Simulation summary

Crystal  Space group  System  Theory  Remark  Result
alpha-quartz SiO2  P3221  interstitial F next to interstitial H, in its lowest form at each charge  r2SCAN  the pair may not be bound; not checked against measurements  transition level above valence band (0/-2) 5.57 eV; pressure coefficient of the transition level's height above the valence band (0/-2) -14 meV/GPa; pressure coefficient of the transition level's depth below the conduction band (0/-2) 107 meV/GPa
bare, unpassivated amorphous InGaZnO4  -  O atom (bonded to O, In and Zn of the surface) of adsorbed atomic O, coverage 0.86 × 10¹⁴ cm⁻²  r2SCAN ΔSCF on r2SCAN+rVV10 geometries  its lab check passed, but had no case like this; one small patch, and a learned potential made the glass; a bond of the surface opens; less sure, as electrons probably drifted into a level that the hole pulls down  core-level O 1s binding energy (from the vacuum level of the adsorbate-free surface, calibrated to one measured line) 538.05 eV; core-level O 1s binding-energy shift (relative to the substrate's own line) 2.02 eV; final-state (screening) part of the O 1s shift (relative to the substrate's own line) 0.10 eV